Computed values

Formula	Case	Functional	Remark	Result
amorphous Si3N4 with 4.3 NH2 and 4.3 NH per nm²	(cyclopentadienyl)tris(dimethylamido)hafnium adsorbed on a full inhibitor layer of hexafluoroacetylacetone (enol) (bound by Hhfac + NH2* → C5HO2F6* + NH3; 1.7 per nm²), less one molecule per cell,, 1.16 nm² cell, gas at 10 Pa	transition-state theory on optB88-vdW//r²SCAN+rVV10	not checked against measurements; one patch of a glass that a learned potential made; the slab has a lower form; with estimated vibrations	log10 θ_mol,eq (fractional, non-reactive) at 250 °C -2.7
amorphous SiO2 with 4.1 OH/nm²	bis(cyclopentadienyl)cobalt adsorbed on a full inhibitor layer of bis(dimethylamino)dimethylsilane (bound by SiMe2(NMe2)2 + H* → SiC4H12N* + C2H7N; 2.1 per nm²), less one molecule per cell,, 1.45 nm² cell, gas at 10 Pa	transition-state theory on optB88-vdW//r²SCAN+rVV10	not checked against measurements; one patch of a glass that a learned potential made; the reference layer relaxed to a lower form; the slab has a lower form; with estimated vibrations	log10 θ_mol,eq (fractional, non-reactive) at 250 °C -4.0
bare Ru(0001)	triisobutylaluminium adsorbed, 1.57 nm² cell, gas at 10 Pa	transition-state theory on optB88-vdW//r²SCAN+rVV10	not checked against measurements	log10 θ_mol,eq (fractional, non-reactive) at 250 °C 0.0
clean tungsten (110) surface	bis(cyclopentadienyl)dimethylhafnium adsorbed on a full inhibitor layer of 3-hexyne (bound by hexyne → C6H9* + ½ H2; 3.4 per nm²), less one molecule per cell,, 1.48 nm² cell, gas at 10 Pa	transition-state theory on rev-vdW-DF2//r²SCAN+rVV10	not checked against measurements; with estimated vibrations	log10 θ_mol,eq (fractional, non-reactive) at 250 °C -8.3
amorphous HfO2 surface with 6.7 OH groups per nm² following the reaction MoCl5 → MoCl4* + Cl*	H2 adsorbed, 1.19 nm² cell, gas at 10 Pa	transition-state theory on rev-vdW-DF2//r²SCAN+rVV10	not checked against measurements; one patch of a glass that a learned potential made	log10 θ_mol,eq (fractional, non-reactive) at 250 °C -8.4
amorphous Al2O3 with 7.2 OH/nm²	WCl5 adsorbed on a full inhibitor layer of acetylacetone (enol) (bound by Hacac + OH* → C5H7O2* + H2O; 3.6 per nm²), less one molecule per cell,, 1.11 nm² cell, gas at 10 Pa	transition-state theory on optB88-vdW//r²SCAN+rVV10	not checked against measurements; one patch of a glass that a learned potential made; the slab has a lower form; with estimated vibrations	log10 θ_mol,eq (fractional, non-reactive) at 400 °C -5.8